{"formula": "W2TeO9", "sg": "Cm, #8", "xc": "DFT (PBE)", "remark": "doubtful", "mh* (harmonic average over directions) [m_e]": 1.797}
{"formula": "Al2AsP", "sg": "P21/m", "case": "on the lattice of Ga2AsP", "xc": "DFT (PBE)", "mh* (harmonic average over directions) [m_e]": 0.262}